Simulation summary

the reaction Ru(dmbd)(CO)3* → Ru(CO)3* + dmbd* on Ru(0001) precovered with 7.5 CO per nm² (1.59 nm² cell, dmbd: 2,3-dimethylbutadiene) was studied in optB88-vdW//rev-vdW-DF2 (remark: the same calculation in rev-vdW-DF2 missed its lab check on clean surfaces' barriers; the clean surface's value is doubtful; DFT didn't follow the whole path; an earlier saddle may be higher), where its ΔΔE_TS (covered − clean, each vs. gas phase) equals 1.67 eV.